Simulation summary

HSE gives Zn4SSe3 (P-43m) a lattice constant a of 5.631 angstrom.

GGA-PBEsol predicts that WIr2Pd (P-6m2) (under +0.75% of biaxial strain in the (0001) plane) has a lattice constant a of 2.775 angstrom and a unit-cell parameter c of 8.846 angstrom.

r²SCAN gives Y3Pd2Ga (P4/mmm) a lattice constant a of 3.498 angstrom and a unit-cell parameter c of 10.74 angstrom.

r²SCAN predicts that Pt on the Au site (Pt_Au) in Ca2AuCu3Ge4 (P-4m2) (1 in 4) has a lattice constant a of 4.177 angstrom, a unit-cell parameter c of 10.26 angstrom, an average bond length at the dopant site (4 nearest neighbors) of 2.470 angstrom and a change in average atomic volume of -0.565 %.